Calculated properties

* 4H-carborundum, substitutional Al impurity at the Si site neighboring a substitutional Sc impurity at the Si site (AlSi–ScSi), minimum-energy configuration at every charge state: DFT-HSE06 (remark: the pair may not be bound; not checked against measurements) relaxation volume (charge -2, Fermi level at the valence band top) 13.9 Å³, relaxation volume (charge -2, Fermi level at the conduction band bottom) 13.1 Å³, slope of the formation energy with tensile biaxial strain in the (001) plane (charge -2, Fermi level at the valence band top) -355 meV/%, slope of the formation energy with tensile strain under uniaxial stress along [100] (charge -2, Fermi level at the valence band top, minimum over orientations) -142 meV/%, slope of the formation energy with tensile strain under uniaxial stress along [100] (charge -2, Fermi level at the valence band top, maximum over orientations) -140 meV/%